## Al2IrTi [I-4m2], (100) surface plane, d_slab = 11.7 Å
MS-B86bl results
WF: 4.28 eV

## Ni3P, (001) film, about 10 Å thick
HISS results
WF: 4.35 eV